Calculations on Fe2Mn3Ge2Si (space group Ibam) with r²SCAN yield a shear modulus of 65 GPa and an E-modulus of 170 GPa.

With r²SCAN, we obtain for Ca3SbO (space group Pm-3m) a shear modulus of 36 GPa and an E-modulus of 90 GPa.